DFT results

| Formula | Space group | System | Functional | Remark | Result |
|---|---|---|---|---|---|
| AuGeTe | P213 | (100) surface | r²SCAN+rVV10 | - | surface energy γ 0.53 J m-2 |
| CaGa₂S₄ (calcium gallium sulfide) | Imma | - | r2SCAN | - | volumetric mass density 3.47 g/cm³; signed distance to the hull of all other phases (positive above) 229 meV per atom; E_coh 3.87 eV/atom |
| CuNi₂O₄ | I4₁/amd | - | HSE06 | - | average volume per atom 9.7 Å^3/atom |
| srilankite ZrTi₂O₆ | - | - | HSE06 | - | net magnetic moment μ 0.00 μ_B/atom |
| SrLa₅Te₈ | I4̄ | - | r²SCAN+rVV10 | 69% if the elements aren't told apart | area fraction of the dominant facet family in the Wulff shape 30 % |
| WNi₈ | I4/mmm | - | r2SCAN | - | net magnetic moment μ 0.18 μ_B/atom |
| Gd₂O₂(CO₃) (gadolinium dioxycarbonate) | Cmcm | - | r²SCAN+U, at the ground state's structure | - | estimated energy of the trivalent cerium 5d state below the bottom of the conduction band 0.26 eV |
| BaMn3O6 | P21/c | - | r2SCAN | - | K_0 96 GPa |
| AgCuGa₂O₄ | P6̄m2 | - | r2SCAN | - | volumetric mass density 6.78 g/cm³; signed distance to the hull of all other phases (positive above) 29 meV per atom; E_coh 4.41 eV/atom |
| Ta₃In | P4/mmm | - | r2SCAN | - | volumetric mass density 14.60 g/cm³; signed distance to the hull of all other phases (positive above) 6 meV per atom; E_coh 6.57 eV/atom; density of states at the Fermi energy 0.49 per eV per atom |
| ZrTiPd | Amm2 | - | r²SCAN+rVV10 | - | formation energy from the elements -0.42 eV/atom |
| Bi₂O₂Te (bismuth oxytelluride) | I4/mmm | - | r²SCAN+rVV10 | - | calculated E_g^dir 1.44 eV |
| Y₂TeSe₂ | Pnma | - | DD-r²SCANH with spin-orbit coupling | - | calculated bandgap 1.00 eV |
| YFe₂Ge₂ | I4/mmm | - | r2SCAN | - | average volume per atom 16.7 Å^3/atom |
| Sc₂MgO | P6₃/mmc | (202̄1) surface | r²SCAN+rVV10 | - | surface energy γ 1.30 J m-2 |
| ordered Ge₀.₇₅Si₀.₂₅O₂ | P3₂21 | Li interstitial (Liᵢ) | the study of a defect (r²SCAN, against HSE06's band edges, with one trapped carrier's self-interaction removed) | - | energy of formation of the defect with the Fermi energy at the gap centre, in the growth limit that favours it -0.69 eV; Li_i formation energy (E_F at midgap, elemental Li reference) -3.01 eV |